First-principles data

According to rev-vdW-DF2//r²SCAN+rVV10, the reaction GaCl3(g) → GaCl2* + Cl* (dissociative adsorption; GaCl2 goes to the In atom and Cl to the N atom) at two top atoms that face each other across a trough (bare In and bare N) on clean InN(10-10) surface (in-plane supercell area 1.61 nm²) (remark: r2SCAN+rVV10 missed its lab check on barriers; a carrier lies partly on the slab's underside) has an activation barrier (from the adsorbed state) of 1.95 eV, a transition-state energy (relative to the separated reactants) of -1.18 eV and a reverse barrier of 0.08 eV.
According to r²SCAN ΔSCF, an Ag–vacancy defect pair (Ag_Cd–Vac_Te) in zinc-blende CdTe in F-43m (charge +1, atom: Ag with 3 Te at 2.71 Å, part of the defect) (remark: such values missed their lab check, which had only other elements) has a core-level Ag 3d binding-energy shift (relative to Ag on Cd's site at charge -1) of 0.83 eV, an initial-state part of the Ag 3d shift (relative to Ag on Cd's site at charge -1) of 0.69 eV and a final-state (screening) part of the Ag 3d shift (relative to Ag on Cd's site at charge -1) of 0.14 eV.
At the HSE06 + transition-state theory with a kT/h prefactor level, an interfacial Ge dangling bond (Si₂Ge back-bonds) at SiO2 on unstrained Si0.75Ge0.25(001) (0.9 Å into the Si0.75Ge0.25 from interface 1, total charge 0, reaction: Ge-H → bare Ge + H in a nearby bond) (remark: one path at one site in one model; more than one step, with one saddle converged; this method missed its lab check) shows a log10 of the zero-point-corrected forward rate per second (at 125 °C) of -14.6 and a log10 of the zero-point-corrected forward rate per second (at 400 °C) of -3.1.
At the DD-r²SCAN level, a Si–Si defect pair (Si_Hf–Si_Hf) in zircon-type HfSiO4 (most favourable atomic arrangement for each defect charge) (remark: not checked against measurements) shows a transition level above valence band (0/-2) of 4.98 eV, a pressure coefficient of the transition level's height above the valence band (0/-2) of 70 meV/GPa and a pressure coefficient of the transition level's depth below the conduction band (0/-2) of -45 meV/GPa.
At the r²SCAN+rVV10//rev-vdW-DF2 level, the reaction HCOO* → HCO* + O* on Ir(100) (remark: not checked against measurements) shows a reaction energy (each species adsorbed separately) of 0.02 eV.
According to B3LYP-D4/C-PCM, the second transition state in the aqueous cleavage of the Si-P bond of SiF3-PH2 (a cluster model of phosphorus-doped silicon) by HF (3 further explicit waters, etchant at 1 mol/L, associative path; at this point: 2 H transfers) has a Si-P distance (bond to the leaving group) of 2.283 Å and a magnitude of the imaginary frequency of 1026 cm-1.
At the HISS level, a-In-Sn-O (In:Sn = 5:1) containing an H_i defect (155-atom model no. 1) (remark: a learned potential made the glass; the activation energy is too high, to judge by measurements on In-Ga-Zn oxides) shows a long-range migration barrier from the deepest site (charge +1) of 1.67 eV.
At the PBEsol on rescaled r²SCAN geometries level, a pair of substitutional titanium (replacing ruthenium) and interstitial hydrogen atoms in Ru in P63/mmc (supercell of 96 sites, pair distance 1.98 Å, 4 shared host neighbours, H with 5 neighbouring Ru) (remark: not checked against measurements) shows a binding energy (positive if they attract) of 0.167 eV.